{"formula": "thortveitite-type indium disilicate", "case": "point defect Rh_In, 1 in 8", "xc": "r2SCAN", "calculated largest gap near EF [eV]": 2.459, "calculated HOMO-LUMO gap [eV]": 2.459}
{"formula": "Ta-Nb-Mn compound TaNb4Mn5", "sg": "P4/mmm, No. 123", "case": "(110)-oriented surface, 8.6 Å film", "xc": "PET-OMat-S (machine-learned potential)", "surface energy per unit area [J/m²]": 2.45}
{"formula": "Mg-Ir-Rh-In compound Mg3Ir2RhIn3", "sg": "P-62m, No. 189", "case": "(10-10)-oriented surface, 19.9 Å film", "xc": "HISS", "work function φ [eV]": 4.14}
{"formula": "Ti5V3C2N2", "sg": "Cm", "case": "(010) surface, 6.8 Å film", "xc": "LDA", "remark": "doubtful: differences from other cells or methods may come from unequal k-meshes, smearings or other settings", "highest spin moment of any atom [μB]": 0.879}
{"formula": "Sc-Zr-Cu compound ScZr3Cu4", "sg": "P4/mmm, No. 123", "case": "(110)-oriented surface, 11.3 Å film", "xc": "r2SCAN+SOC", "work function φ [eV]": 3.68}
{"formula": "CZTS (Cu2ZnSnS4)", "sg": "I-42m, No. 121", "case": "point defect O_S, 1 in 16", "xc": "MACE-MPA-0 (machine-learned potential)", "substitutional energy [eV]": -0.79}
{"formula": "LaCuO3 (lanthanum copper oxide)", "sg": "Pbcm, No. 57", "case": "(100)-oriented surface, 8.0 Å film", "xc": "r2SCAN+D3(BJ)", "electron affinity [eV]": 4.15}
{"formula": "RbZnP (rubidium zinc phosphide)", "sg": "P63/mmc, No. 194", "xc": "PBEsol", "E_form [eV/atom]": -0.42}
{"formula": "Sr-Rh-Zn-In compound SrRhZnIn", "sg": "R3m, No. 160", "case": "(11-20)-oriented surface, 8.8 Å film", "xc": "HSE06", "remark": "doubtful: it includes the strain energy of another functional's geometry", "surface energy per unit area [J/m²]": 0.82}
{"formula": "W-Ag compound W5Ag2", "sg": "C2/m, No. 12", "xc": "PBEsol", "E_form [eV/atom]": 0.32}
{"formula": "LaIrSb (lanthanum iridium antimonide)", "sg": "P-62m, No. 189", "case": "(10-10)-oriented surface, 6.5 Å film", "xc": "MACE-MPA-0 (machine-learned potential)", "surface energy per unit area [J/m²]": 0.91}
{"formula": "Ge4Pb3SiSn8", "sg": "Pm, No. 6", "xc": "PBEsol", "calculated band gap [eV]": 0.00}
{"formula": "SrIrCoB2", "sg": "I-4m2", "xc": "r2SCAN+rVV10", "E_form [eV/atom]": -0.46}
{"formula": "Ti-Nb compound TiNb10", "sg": "C2/m, No. 12", "case": "point defect Sc_Nb (site 1 of 5), 1 in 30", "xc": "r2SCAN+rVV10", "substitutional energy [eV]": 0.55}
{"formula": "ScIrO4 (scandium iridium oxide)", "sg": "P21/c, No. 14", "case": "(001)-oriented surface, 10.5 Å film", "xc": "HISS", "E_vac − E_VBM [eV]": 6.66}
{"formula": "neodymium dioxide (NdO2)", "sg": "C2/m, No. 12", "case": "(010)-oriented surface, 4.0 Å film", "xc": "r2SCAN", "highest spin moment of any atom [μB]": 2.852}
{"formula": "Zr-Ti-Zn-Ga compound ZrTiZnGa", "sg": "I-4m2, No. 119", "case": "point defect Nb_Zr, 1 in 8", "xc": "HSE06", "substitutional energy [eV]": 0.23}
{"formula": "GdP", "case": "(001) film, about 8 Å thick", "xc": "r2SCAN", "calculated band gap [eV]": 0.00}
{"formula": "MgFe2", "sg": "P63/mmc", "case": "(10-10) surface, 8.3 Å film", "xc": "HSE12", "calculated band gap [eV]": 0.00}
{"formula": "MoS3Se5Ta2W", "sg": "Cm, No. 8", "xc": "PET-MAD-S 1.6 (machine-learned potential)", "remark": "doubtful: it includes the strain energy of another functional's geometry", "E_form [eV/atom]": -0.91}
{"formula": "Mo-Ru-Al compound MoRu3Al2", "sg": "P4/mmm, No. 123", "case": "(101)-oriented surface, 8.5 Å film", "xc": "HSE06", "remark": "doubtful: it includes the strain energy of another functional's geometry", "surface energy per unit area [J/m²]": 3.06}
{"formula": "platinum sesquisulfide (Pt2S3)", "sg": "C2/m, No. 12", "case": "point defect B_S (site 3 of 3), 1 in 18", "xc": "rVV10", "average DOS within approximately ±0.4 eV of the Fermi level [states/eV per atom]": 0.236}
{"formula": "Rh-Sn compound Rh3Sn", "sg": "P63/mmc, No. 194", "case": "(10-10)-oriented surface, 14.5 Å film", "xc": "PBEsol", "surface energy per unit area [J/m²]": 1.58}
{"formula": "Ga4GeSe2Si", "sg": "I-4, No. 82", "xc": "r2SCAN", "ρ [g/cc]": 4.759, "average nearest-neighbor distance ⟨dNN⟩ [angstrom]": 2.434, "unit cell dimension a [angstrom]": 5.704, "length of lattice vector c [angstrom]": 11.53, "mean separation ⟨d⟩ between germanium and its 4 closest neighbors [angstrom]": 2.417, "mean separation ⟨d⟩ between silicon and its 4 closest neighbors [angstrom]": 2.387}